Simulation summary

Compound	Space group	System	Method	Result
Al₂AuRbTe₄	P-1	-	DFT (r2SCAN)	shear modulus G 3 GPa; elastic modulus 8 GPa
SrMgMnO3	Imm2	-	r2SCAN+U	compression modulus 119 GPa
Ga₅CsTe₈	I-4m2	temperature: 300	r2SCAN+rVV10	c-axis phonon thermal conductivity κph at T = 300 K (Boltzmann transport equation, r²SCAN meta-GGA) 1.76 W/m·K
In₃Mg₃Ge₂	P6₃/mcm	-	DFT (r2SCAN)	calculated bandgap energy 0.0 eV
In₂₃Rb₆Sb₁₇	P3	-	hybrid DFT (HSE06)	calculated lowest direct bandgap 0.32 eV
Rb7Th2PSe10	Cm	-	r2SCAN+rVV10	compression modulus 22 GPa
PtSe	P4₂/m	temperature: 300	DFT (r2SCAN)	highest principal lattice thermal conductivity (LTC) at 300 K from an r2SCAN phonon BTE calculation 18.33 W/m·K; κL (avg., isotopically pure, 300 K, r2SCAN-BTE) 17.55 W/m·K; 4ph scattering rate Γ_4ph normalised by the total rate for heat-carrying modes at 300 K (BTE with r2SCAN force constants) 12.2 %; Λ50 at 300 K (phonon BTE, r2SCAN) 205.7 nm; BTE-calculated LTC along the a axis at 300 K using r2SCAN 18.33 W/m·K; b-axis lattice thermal conductivity at 300 K from the Boltzmann transport equation with r2SCAN 18.33 W/m·K
W₄YbC₄	I4/m	-	DFT (r2SCAN)	calculated bandgap energy 0.0 eV